Computed values

r2SCAN+rVV10//rev-vdW-DF2 run on CH3C(CH2)(CH3)N adsorbed on Si-terminated tetragonal MoSi2(112) (remark: the same calculation in rev-vdW-DF2 missed its lab check; the surface itself rearranges) finished: E_f [CH4(g)/NH3(g)/H2(g) reference] = 2.16 eV
rev-vdW-DF2 run on MoO(CH3)Cl3/Mo(321) adsorption system (remark: this method missed its lab check; some starts fell apart, so it may be short-lived) finished: ΔE_form, energy zero set by solid Mo and CH4, HCl, H2O and H2 gases = -6.15 eV